Simulation summary

| Formula | Case | Method | Remark | Result |
|---|---|---|---|---|
| non-crystalline In–Ga–Zn oxide with [In]:[Ga]:[Zn] = 2:1:2 | O atom (bonded to 2 In, 1 Ga and 1 Zn; 2.77 Å from the defect) at an O vacancy with one H 2.9 Å away (charge -1; as H on metal; the missing O was bonded to 2 Ga and 1 Zn; the metals nearest to the vacant site are In at 2.1 Å, In at 2.1 Å, Zn at 2.2 Å, Zn at 3.3 Å and Ga at 3.4 Å) | LAK on r2SCAN geometries | such values missed their lab check; a learned potential made the glass; it may ionize in a larger cell; metals trap two of the electrons, and in HSE06 such forms are almost never as stable as charge +1; includes a lasting rearrangement of the glass | quadrupole coupling C_Q of ¹⁷O -2.62 MHz |
| non-crystalline In–Ga–Zn oxide with [In]:[Ga]:[Zn] = 3:2:1 | O atom (bonded to 2 In and 1 Ga at 1.85 to 2.19 Å), defect-free, quenched sample 6 | r2SCAN with semicore states | such values missed their lab check; a learned potential made the glass | quadrupole coupling C_Q of ¹⁷O 4.71 MHz |
| Ga-Zn-O in the amorphous phase (Ga:Zn at. ratio 1:5) | O atom (bonded to 1 Ga and 3 Zn; 3.95 Å from the defect) at interstitial H (charge -1; as H on metal; nearest metals Zn at 1.6 Å, Zn at 1.7 Å, Zn at 2.7 Å, Zn at 2.9 Å and Zn at 3.0 Å) | r2SCAN meta-GGA | such values missed their lab check; a learned potential made the glass; usually not the lowest form at this charge; includes a lasting rearrangement of the glass | quadrupole coupling C_Q of ¹⁷O -3.32 MHz; field-gradient asymmetry η 0.36 |
| Ga-Zn-O in the amorphous phase (Ga:Zn at. ratio 1:1) | O atom (bonded to 2 Ga and 2 Zn; 3.87 Å from the defect) at an O vacancy holding two H (charge +2; as one H on metal and a hydroxyl; the missing O was bonded to 2 Ga and 1 Zn; nearest metals Ga at 1.7 Å, Ga at 1.9 Å, Zn at 2.3 Å, Zn at 2.7 Å and Ga at 3.4 Å) | LAK on r2SCAN geometries | such values missed their lab check; a learned potential made the glass | quadrupole coupling C_Q of ¹⁷O 2.46 MHz |
| In-Zn-O in the amorphous phase (In:Zn at. ratio 2:1) | O atom (bonded to 3 In and 1 Zn at 1.93 to 2.28 Å), defect-free, quenched sample 5 | r2SCAN with semicore states | such values missed their lab check; a learned potential made the glass | quadrupole coupling C_Q of ¹⁷O 1.60 MHz |
| amorphous Ga-Zn oxide (Ga:Zn = 1:2) | O atom (bonded to 1 Ga and 2 Zn; 3.30 Å from the defect) at an O vacancy (charge 0; the missing O was bonded to 1 Ga and 3 Zn; nearest metals Zn at 1.6 Å, Zn at 1.7 Å, Ga at 1.8 Å, Zn at 2.3 Å and Zn at 3.5 Å) | HSE06 on r2SCAN geometries | such values missed their lab check; a learned potential made the glass | quadrupole coupling C_Q of ¹⁷O 5.81 MHz |
| In-Zn-O in the amorphous phase (In:Zn at. ratio 1:5) | O atom (bonded to 4 Zn; 3.47 Å from the defect) at interstitial H (charge -1; as H on metal; nearest metals Zn at 1.7 Å, Zn at 1.7 Å, Zn at 1.9 Å, Zn at 3.1 Å and Zn at 3.2 Å) | HSE06 on r2SCAN geometries | such values missed their lab check; a learned potential made the glass; usually not the lowest form at this charge | quadrupole coupling C_Q of ¹⁷O 2.20 MHz |
| non-crystalline In–Ga–Zn oxide with [In]:[Ga]:[Zn] = 2:3:1 | O atom (bonded to 1 In, 2 Ga and 1 Zn at 1.88 to 2.61 Å), defect-free, quenched sample 7 | r2SCAN with semicore states | such values missed their lab check; a learned potential made the glass | quadrupole coupling C_Q of ¹⁷O -4.42 MHz |
| amorphous Ga2O3 (a-Ga2O3) | O atom (bonded to 3 Ga at 1.85 to 1.90 Å), defect-free, quenched sample 8 | LAK on r2SCAN geometries | such values missed their lab check; a learned potential made the glass | quadrupole coupling C_Q of ¹⁷O 5.60 MHz |
| non-crystalline In–Ga–Zn oxide with [In]:[Ga]:[Zn] = 4:1:1 | O atom (neighbours In at 2.10 Å (which has 6 O), In at 2.13 Å (6 O), In at 2.18 Å (5 O), In at 2.39 Å (4 O); 3.07 Å from the defect) at an O vacancy (charge 0; the missing O was bonded to 4 In; nearest metals In at 1.9 Å, In at 2.2 Å, In at 2.3 Å, In at 2.7 Å and In at 3.9 Å) | r2SCAN meta-GGA | such values missed their lab check; a learned potential made the glass | quadrupole coupling C_Q of ¹⁷O 2.98 MHz; field-gradient asymmetry η 0.58 |
| non-crystalline In–Ga–Zn oxide with [In]:[Ga]:[Zn] = 1:4:1 | O atom (neighbours Ga at 1.80 Å (which has 4 O), Ga at 2.03 Å (3 O), In at 2.11 Å (5 O); 3.17 Å from the defect) at an O vacancy (charge 0; the missing O was bonded to 1 In and 3 Ga; nearest metals Ga at 1.5 Å, Ga at 2.0 Å, Ga at 2.4 Å, In at 2.5 Å and Ga at 3.2 Å) | r2SCAN meta-GGA | such values missed their lab check; a learned potential made the glass | quadrupole coupling C_Q of ¹⁷O 5.45 MHz; field-gradient asymmetry η 0.24 |
| Ga-Zn-O in the amorphous phase (Ga:Zn at. ratio 2:1) | O atom (bonded to 2 Ga and 1 Zn; 3.11 Å from the defect) at an O vacancy (charge +2; the missing O was bonded to 3 Ga; nearest metals Ga at 2.7 Å, Ga at 2.7 Å, Ga at 3.3 Å, Zn at 3.3 Å and Ga at 3.3 Å) | HSE06 on r2SCAN geometries | such values missed their lab check; a learned potential made the glass | quadrupole coupling C_Q of ¹⁷O 5.67 MHz |
| non-crystalline In–Ga–Zn oxide with [In]:[Ga]:[Zn] = 1:3:6 | O atom (bonded to 1 Ga and 3 Zn; 3.64 Å from the defect) at interstitial H (charge -1; as a hydroxyl; nearest metals Ga at 2.3 Å, Zn at 2.3 Å, Zn at 2.6 Å, Zn at 2.7 Å and Zn at 2.8 Å) | LAK on r2SCAN geometries | such values missed their lab check; a learned potential made the glass; metals trap two of the electrons, and in HSE06 such forms are almost never as stable as charge +1 | quadrupole coupling C_Q of ¹⁷O 1.67 MHz |
| non-crystalline In–Ga–Zn oxide with [In]:[Ga]:[Zn] = 3:1:2 | O atom (bonded to 2 In, 1 Ga and 1 Zn; 2.53 Å from the defect) at an O vacancy holding one H (charge +1; as H on metal; the missing O was bonded to 3 In and 1 Ga; nearest metals Ga at 1.9 Å, In at 2.2 Å, In at 2.3 Å, In at 2.7 Å and Zn at 3.0 Å) | r2SCAN meta-GGA | such values missed their lab check; a learned potential made the glass | quadrupole coupling C_Q of ¹⁷O 4.27 MHz; field-gradient asymmetry η 0.79 |
| amorphous In-Ga-Zn oxide (In:Ga:Zn = 3:1:1) | O atom (bonded to 1 In and 2 Ga; 3.33 Å from the defect) at an O vacancy holding one H (charge -1; as H on metal; the missing O was bonded to 3 In and 1 Ga; nearest metals Ga at 1.6 Å, In at 1.8 Å, In at 2.3 Å, In at 2.7 Å and In at 3.4 Å) | r2SCAN meta-GGA | such values missed their lab check; a learned potential made the glass; metals trap two of the electrons, and in HSE06 such forms are almost never as stable as charge +1 | quadrupole coupling C_Q of ¹⁷O 5.46 MHz; field-gradient asymmetry η 0.38 |
| In-Zn-O in the amorphous phase (In:Zn at. ratio 5:1) | O atom (bonded to 4 In at 2.06 to 2.42 Å), defect-free, quenched sample 6 | r2SCAN with semicore states | such values missed their lab check; a learned potential made the glass | quadrupole coupling C_Q of ¹⁷O 3.36 MHz |
| In-Ga-O in the amorphous phase (In:Ga at. ratio 2:1) | O atom (bonded to 4 In; 3.86 Å from the defect) at an O vacancy (charge 0; the missing O was bonded to 2 In and 1 Ga; nearest metals In at 1.9 Å, In at 2.1 Å, Ga at 2.2 Å, In at 3.6 Å and In at 3.6 Å) | LAK on r2SCAN geometries | such values missed their lab check; a learned potential made the glass; it may ionize in a larger cell; the sign means little, as η is near 1 | quadrupole coupling C_Q of ¹⁷O 1.62 MHz |
| amorphous In-Ga oxide (In:Ga = 1:5) | O atom (bonded to 3 Ga; 4.00 Å from the defect) at an O vacancy (charge 0; the missing O was bonded to 2 In and 2 Ga; nearest metals Ga at 1.0 Å, Ga at 2.2 Å, In at 2.2 Å, In at 2.8 Å and Ga at 3.2 Å) | LAK on r2SCAN geometries | such values missed their lab check; a learned potential made the glass | quadrupole coupling C_Q of ¹⁷O 6.09 MHz |
| non-crystalline In–Ga–Zn oxide with [In]:[Ga]:[Zn] = 5:1:6 | O atom (bonded to 2 In and 2 Zn at 2.00 to 2.40 Å), defect-free, quenched sample 6 | r2SCAN with semicore states | such values missed their lab check; a learned potential made the glass | quadrupole coupling C_Q of ¹⁷O -1.22 MHz |
| In-Ga-O in the amorphous phase (In:Ga at. ratio 3:1) | O atom (bonded to 4 In; 2.84 Å from the defect) at an O vacancy (charge +2; the missing O was bonded to 3 In and 1 Ga; nearest metals Ga at 2.0 Å, In at 2.3 Å, In at 2.7 Å, In at 2.8 Å and In at 3.1 Å) | HSE06 on r2SCAN geometries | such values missed their lab check; a learned potential made the glass | quadrupole coupling C_Q of ¹⁷O 3.03 MHz |
| Ga-Zn-O in the amorphous phase (Ga:Zn at. ratio 5:1) | O atom (bonded to 2 Ga and 1 Zn; 3.94 Å from the defect) at interstitial H (charge +1; as a hydroxyl; nearest metals Ga at 2.5 Å, Ga at 2.5 Å, Ga at 2.8 Å, Zn at 3.1 Å and Zn at 3.3 Å) | r2SCAN meta-GGA | such values missed their lab check; a learned potential made the glass | quadrupole coupling C_Q of ¹⁷O 6.58 MHz; field-gradient asymmetry η 0.24 |
| amorphous In-Ga-Zn oxide (In:Ga:Zn = 1:1:2) | O atom (bonded to 1 In, 1 Ga and 2 Zn at 1.87 to 2.17 Å), defect-free, quenched sample 8 | LAK on r2SCAN geometries | such values missed their lab check; a learned potential made the glass | quadrupole coupling C_Q of ¹⁷O 1.69 MHz |
| non-crystalline In–Ga–Zn oxide with [In]:[Ga]:[Zn] = 2:1:3 | O atom (bonded to 1 In, 1 Ga and 2 Zn; 3.34 Å from the defect) at an O vacancy with two H 3.6 and 3.9 Å away (charge +2; as one H on metal and a hydroxyl; the missing O was bonded to 1 In and 3 Zn; the metals nearest to the vacant site are Zn at 1.7 Å, Zn at 2.2 Å, Zn at 2.2 Å, In at 2.5 Å and Zn at 3.0 Å) | HSE06 on r2SCAN geometries | such values missed their lab check; a learned potential made the glass | quadrupole coupling C_Q of ¹⁷O 4.29 MHz |
| In-Ga-O in the amorphous phase (In:Ga at. ratio 1:2) | O atom (bonded to 2 In and 1 Ga at 1.83 to 2.18 Å), defect-free, quenched sample 7 | r2SCAN with semicore states | such values missed their lab check; a learned potential made the glass | quadrupole coupling C_Q of ¹⁷O 5.55 MHz |